Calculated properties

ωB97M-V/SMD//B3LYP-D4 predicts that the transition state in the aqueous cleavage of the Ge-H bond of Ge(SiH3)3-H (a cluster model of SiGe) by HF with H3O⁺ (3 further explicit waters, etchant at 1 mol/L, its parts already together, direct path with no adduct; at this point: Ge-F forms, Ge-H breaks and 3 H transfers) has a Ge-H WBO (bond to leaving group) of 0.40, an IAO partial charge of the central Ge of 0.12 e, a net atomic charge of the leaving H from IAO population analysis of -0.14 e and a Wiberg bond index of the forming Ge–F bond of 0.20.
harmonic transition-state theory on rev-vdW-DF2 gives the loss of Cl from Al(CH3CH(CH2)CH3)Cl* to form Al(CH3CH(CH2)CH3)* and Cl* on the mixed Al/Ru termination of RuAl(110) (remark: this method missed its lab check on barriers) a log10(kf/s⁻¹) at 200 °C of 10.0, a log10(kf/s⁻¹) at 300 °C of 10.5, a log10(kf/s⁻¹) at 400 °C of 10.8 and a common logarithm of the rate constant of the back reaction in s⁻¹ per site, at 300 °C and unit coverages of 11.2.
r2SCAN+rVV10 gives Mg-Mo co-doped wurtzite GaN with 6.25% Mg and 2.08% Mo on the cation sites (fully relaxed Ga44Mg3MoN48 supercell, one special quasi-random structure) an average bond distance of Mo to its bonded neighbors of 1.871 Å.
detailed balance with unit sticking on optB88-vdW//rev-vdW-DF2 predicts that Al(Me-amd)I2 adsorbed on Al/Sc-terminated Al3Sc(111) (Me-amd: N,N'-dimethylacetamidinate) (remark: the same calculation in rev-vdW-DF2 missed its lab check on binding energies; an adsorbate has partly split; some starts fell apart, so it may be short-lived) has a log10 of the rate constant for desorption in s⁻¹ at 200 °C of -2.8 and a log10 of the rate constant for desorption in s⁻¹ at 300 °C of 0.9.
LDA on PBEsol geometries predicts that chemical (antisite) disorder in Ni3Al (Pm-3m) (LRO parameter η = 0.49 (η = 1 perfectly ordered, η = 0 random), spins initialized parallel) (remark: any ferromagnetism of this host is weak, and may not be real) has a magnetic moment magnitude averaged over atoms of 0.02 μB and a max. abs. site magnetic moment of 0.17 μB.
rev-vdW-DF2 gives the band of the symmetric C-H stretch of CH3 bonded to N (one mode per cell) at the reacting site after the step SiMe3(NMe2) → SiMe3* + NMe2* on bare Al(111) (1.1 nm² cell) (remark: the product may have lower forms) a mean internuclear distance r of the bonds taking part in the stretch of 1.113 Å.
r2SCAN ΔSCF on r2SCAN+rVV10 geometries gives a surface Hf atom (bonded to 6 O, and to N of the adsorbate; 1.8 Å below the adsorbate-free surface's top heavy atom) beside intact adsorbed MeNH2 on hydroxyl-covered monoclinic HfO2(-111) with OH densities of 2.3 nm⁻² (terminal) and 2.3 nm⁻² (bridging) (adsorbate coverage of 0.76 per nm²) (remark: its lab check passed, but had no case like this; less sure for a transition metal in a compound) a binding energy offset of the hafnium 4f7/2 photoemission peak from the substrate's own peak of 0.08 eV, an initial-state contribution to the Hf 4f7/2 core-level shift relative to the substrate peak of 0.02 eV and a Hf 4f7/2 core-level shift from the substrate line (final-state part only) of 0.06 eV.
r2SCAN on HSE06 geometries predicts that a pair made of Si-site Al and Si-site B (Al_Si–B_Si) in beta-Si3N4 (P6_3/m) (charge -1, spin 1/2, about Cs symmetry, nucleus: N with 1 B at 1.59 Å and 2 Si at 1.73 Å, 2.58 Å from the atom with the most spin, mean of 2 alike) has a ¹⁴N nuclear quadrupole coupling constant of -2.48 MHz and a spin-up minus spin-down electron count in the atom's Voronoi cell of 0.033 electrons.
HSE06 on r2SCAN geometries predicts that the recoil ejection of Si(CH3)3 from the surface of a-SiO2 with 2.1 OSi(CH3)3 and 2.1 OH per nm² (outward momentum normal to the surface imparted to the entire Si(CH3)3 moiety, attached via 1 Si–O bond with its Si lying 2.09 Å beneath the topmost atom, 1.45 nm² simulation cell, 0 K) (remark: not checked against measurements; a learned potential made the glass) has an unrelaxed removal energy of neutral Si(CH3)3 (all atoms fixed) of 5.91 eV.
r2SCAN on HSE06 geometries predicts that a pair made of Ga-site Al and Ga-site Li (Al_Ga–Li_Ga) in monoclinic Ga2O3 (charge 0, spin 1, on the Ga site with 4 O at a mean 1.84 Å and the Ga site with 6 O at a mean 2.00 Å, about C1 symmetry, nucleus: Al with 6 O at 1.88 to 1.99 Å, part of the defect, 3.65 Å from the atom with the most spin) (remark: the isotropic part lacks core polarization) has a ²⁷Al Fermi contact coupling A_iso of -9.70 MHz and a ²⁷Al dipolar hyperfine coupling b (A∥ = a_iso + 2b) of 0.45 MHz.
r2SCAN+rVV10 gives an α-In2Se3-type monolayer of In2Se2Te (Se-In-Se-In-Te from the bottom) (the polar form is the one with its fourfold metal below, uniform polarization reversal at fixed lattice, starting with the fourfold metal below and sixfold above, s is the path length over all atoms) (remark: not checked against measurements; rough, as the gap is nearly or fully closed) a central-anion displacement above the metal mid-height at s = 5.07 Å of -0.43 Å.
HSE06 hybrid DFT predicts that interstitial H near the interface of GeO2 on Ge(110) (1.3 Å into the amorphous GeO2 from interface 2, bonded to 1 O at charge +1, bonded to 1 O at charge -1) (remark: one site in one model; its rebonding leaves an atom further out short of a bond; the H stays a proton, with its electrons on the stack's own atoms) has a total spin moment in charge state 0 of 1 μB, a nearest-neighbor distance of the H atom, to O, charge state 0 of 0.965 Å, a partial charge of the hydrogen atom from intrinsic atomic orbitals, charge state 0 of 0.40 e and a largest atomic Hirshfeld spin population, on Ge, charge state 0 of 0.47 μB.